Compound & Symmetry & Case & Method & Remark & Result & expt. \\
\hline
Ga$_2$AlP$_2$Sb(100) surface & Imm2, No. 44 & slab thickness = 8.0 Å & DFT-LDA & doubtful: it includes the strain energy of another functional's geometry & surface energy σ 0.8 J m⁻² & - \\
Nb$_4$InC$_2$Se(11$\bar{2}$0) surface & P$\bar{6}$m2, No. 187 & slab thickness = 4.8 Å & r2SCAN meta-GGA & - & density of states within about 0.2 eV of the Fermi energy 0.462 states/eV per atom & - \\
Ti2Ru & P4/mmm & Au substituting for Ru, 1 in 8 & OFR2 & - & density of states within about 0.4 eV of the Fermi energy 0.884 states/eV per atom & - \\
Ga2PBi & I-42d & neutral P vacancy, 32-atom cell, from the pure elements & WC & doubtful: it includes the strain energy of another functional's geometry & E$_f$ 2.4 eV & - \\
CdZn4O5 & I-4m2 & Hg substituting for Zn (site 1 of 2), 1 in 20 & SevenNet-0+D3(BJ) (machine-learned potential) & - & substitution energy E$_{sub}$ 2.6 eV & - \\
VZrCN(11$\bar{2}$0) surface & R$\bar{3}$m, No. 166 & slab thickness = 7.7 Å & MACE-MPA-0 (machine-learned potential) & - & surface energy σ 2.1 J m⁻² & - \\
Sc5AuAl4 & P4/mmm & - & DFT (PBEsol) & - & Voigt–Reuss–Hill shear modulus 40.00 GPa; Hill Young's modulus E$_H$ 104.0 GPa; second-order elastic constant C$_{11}$ 108.3 GPa; second-order elastic constant C$_{12}$ 75.79 GPa; second-order elastic constant C$_{13}$ 78.49 GPa; second-order elastic constant C$_{33}$ 98.42 GPa & - \\
In2Ga2N3As & R3m & (11-20) surface, 5.3 Å film & rev-vdW-DF2 & - & calculated E$_g$ 0.3 eV & - \\
SiC(010) surface & Amm2, No. 38 & slab thickness = 9.4 Å & DFT-LDA & doubtful: it includes the strain energy of another functional's geometry & surface energy σ 2.5 J m⁻² & SiC (phase not stated): mean surface energy 2.8 J/m² (ceramic) \\
Zr$_2$CuZn$_6$ & - & (0001)-cut slab, ~11 Å thick, indexed on the ordered crystal's axes & DFT (PBEsol) & - & unit-cell parameter a 5.385 Å; average distance from each atom to its closest neighbor 2.532 Å; thickness between the outermost atoms 9.183 Å & - \\
Nb$_8$V & I4/mmm, No. 139 & tungsten replacing niobium (W$_{\mathrm{Nb}}$) (14-fold site), 6.25% W substitution & DFT (PBEsol) & - & density of states within about 0.4 eV of the Fermi energy 1.349 states/eV per atom & - \\
Zn$_3$Al$_2$Te$_6$ & R3, No. 146 & neutral vacant aluminum site (Va$_{\mathrm{Al}}$) (site 2 of 2), 33 atoms/cell & AM05 & doubtful: the moment doesn't fit the electron count, so bands are partly filled on this k-mesh & total magnetization of the cell 0.655 Bohr magnetons; highest spin moment of any atom 0.079 Bohr magnetons & - \\